Simulation summary

PET-OMAD-S (machine-learned potential) gives C1 Hf1 N2 Zr2 (space group P3m1) (-2.4% uniaxial strain parallel to [0001]) an energy relative to the unstrained structure of 6.681 meV per atom and a uniaxial stress (tension positive) of -7.359 GPa.
r2SCAN predicts that Nb1 W1 (space group Pm-3m) (remark: doubtful: it includes the strain energy of another functional's geometry) has a relative energy vs. Cmmm ordering of 8.984 meV per atom.
PBEsol predicts that Cu8 Ni1 Sb3 (space group I-4m2) has an E_f of 0.1 eV atom⁻¹.
MACE-MPA-0 (machine-learned potential) gives double perovskite LiLa2RuO6 (under uniaxial strain of +1.5% in the [010] direction, other dimensions fixed) (remark: not the ground state) an energy relative to the unstrained structure of 0.990 meV per atom and a uniaxial stress (tension positive) of 1.625 GPa.